First-principles data

rev-vdW-DF2 gives CH3CHI(ads) on Ru(0001) with an initial acetylacetonate coverage of 2.5 per nm² (1.59 nm² cell, acac: acetylacetonate) an adsorbate net charge from Bader charge analysis of -0.19 e, a work function change upon adsorption, ΔΦ of -0.18 eV and a top harmonic vibrational frequency of the adsorbed species of 3127 cm-1.